Computed values

interstitial O near the interface of amorphous Al2O3 on amorphous InGa3Zn2O8, 1.2 Å into the amorphous Al2O3 from interface 2, bonded to 1 Ga + 1 O + 1 Zn at charge +2, bonded to 2 Al + 1 Zn at charge -2 by DFT-r2SCAN (remark: one site in one model; a metastable level in HSE06; the glass itself may hold the carrier; not converged with the cell's size; the same calculation in HSE06 missed its lab check) → defect level (0/-1) above EV of a-InGa₃Zn₂O₈ 1.42 eV
W on Ga's site near the interface of amorphous HfO2 on amorphous InGa3Zn2O8, 1.5 Å into the amorphous InGa3Zn2O8 from interface 1 by TASK (remark: one site in one model; one charge is only metastable; the glass itself may hold the carrier; includes a wider rearrangement of the stack; the same calculation in HSE06 missed its lab check) → defect level (+2/+1) above EV of a-InGa₃Zn₂O₈ 3.68 eV, defect level (+2/0) above EV of a-InGa₃Zn₂O₈ 3.49 eV